DFT results

Calculations on the (111) surface plane of Ca2Li3 in Fdd2, no. 43 with RPBE (remark: on the Li2Ca side of (111), next to Ca and Li) yield a RPBE dissociative adsorption energy of NH3 (adjacent fragments) of -1.57 eV.